Calculated properties

chlorine substituting for oxygen in amorphous indium gallium zinc oxide (In:Ga:Zn = 1:4:1), O site originally coordinated by Ga (1.91 Å), Zn (1.92 Å) and In (2.44 Å)
functional: HSE06
remark: a learned potential made the glass; not checked against measurements; one site in one model
Fermi level, counted upwards from the conduction band minimum, at which the ion takes two electrons and parts into a neutral O vacancy and a distant ion (charge +1): 0.66 eV

fluorine substituting for oxygen in amorphous indium gallium zinc oxide (In:Ga:Zn = 3:1:1), on the site of a host O formerly bound to In (2.12 Å), In (2.24 Å), In (2.34 Å) and In (2.37 Å)
functional: HSE06 (relaxed in HSE06)
remark: a learned potential made the glass; not checked against measurements; one site in one model; includes a lasting rearrangement of the glass
Fermi level, counted upwards from the conduction band minimum, at which the ion takes two electrons and parts into a neutral O vacancy and a distant ion (charge +1): 0.86 eV